Calculated properties

compound	space group	case	functional	remark	result
Co2AuSn4	R-3m	Cu_Co, 1-in-8 replacement	LAK	-	density of states within about 0.4 eV of the Fermi level 0.464 states/eV per atom
LaNi2Zn5	Immm	-	DFT (PBEsol)	-	density of states within about 0.2 eV of the Fermi level 0.533 states/eV per atom; shear modulus (Hill average) 28.40 GPa; Young's modulus (Hill average) 77.11 GPa; Poisson's ratio (Hill average) 0.358; longitudinal speed of sound in a polycrystal 4.093 km/s; transverse speed of sound in a polycrystal 1.926 km/s
Y8GeP3Te4	R-3m	I_Te (site 1 of 2), 1-in-8 replacement	hybrid DFT (HSE06)	-	density of states within about 0.4 eV of the Fermi level 0.297 states/eV per atom
ScAuAg	P4/mmm	-	DFT (r2SCAN)	-	volume 18 Å³ per atom
Ti3WNi2(110)	P4/mmm	slab thickness = 6.6 Å	DFT (PBEsol)	-	work function 4.5 eV
VMo	Fd-3m	(110) surface, 12.9 Å film	v2-sregTM	-	work function 4.8 eV
CoNiCuAl3(110)	P4mm	slab thickness = 8.1 Å	SOGGA	-	density of states within about 0.2 eV of the Fermi level 0.457 states/eV per atom; spin polarisation near the Fermi level -8.97 %; largest spin moment on one atom 0.262 μB
Pd8AuSn6	R-3	-	DFT (r2SCAN)	-	lattice constant a 7.815 Å; lattice constant c 16.43 Å
InAl3O6	Cm	-	MACE-MPA-0 (machine-learned potential)	-	energy of formation -2.7 eV per atom
TaRh5Ga4	P4/mmm	In substituting for Ga (site 2 of 2), 1 in 16	DFT (r2SCAN)	-	density of states within about 0.4 eV of the Fermi level 0.367 states/eV per atom
ScInAl2N4	P3m1	V_Al^0 (site 1 of 4), calculated in a cell of 48 atoms	MN15	-	net spin moment of the cell 3 μB; largest spin moment on one atom 0.568 μB
RbKNaSb(110)	F-43m	slab thickness = 5.8 Å	MS2	-	electron affinity 1.6 eV
Cu4ZnSn	F-43m	-	DFT (r2SCAN)	-	lattice constant a 6.911 Å
KScSeTe	R3m	-	DFT (PBEsol)	-	theoretical smallest direct gap 1.334 eV
HfPt8	I4/mmm	neutral O interstitial, 27-atom cell, Pt-rich	MACE-MPA-0 (machine-learned potential)	doubtful	defect formation energy 1.3 eV
TaMoS4	R3m	Sb substituting for Ta, 1 in 4	r2SCAN+D3(BJ)	-	substitution energy 5.2 eV